First-principles data

* orthorhombic NbSi₂C₃ [Imm2]: rSCAN electronic DOS in a window of about ±0.2 eV centered on the Fermi energy 0.408 states/eV per atom
* orthorhombic W₂Mo [Cmme], +3.6% equibiaxial strain in (001): DFT-PBEsol electronic DOS in a window of about ±0.2 eV centered on the Fermi energy 0.523 states/eV per atom
* hexagonal LaPt₅ [P6/mmm]: DFT-PBE (remark: doubtful) electronic DOS in a window of about ±0.2 eV centered on the Fermi energy 0.732 states/eV per atom
* tetragonal Mn₆InSnC₂ [P4/mmm]: DFT-PBEsol electronic DOS in a window of about ±0.2 eV centered on the Fermi energy 0.791 states/eV per atom, spin polarization near the Fermi level -37.83 %, highest spin moment of any atom 1.289 μB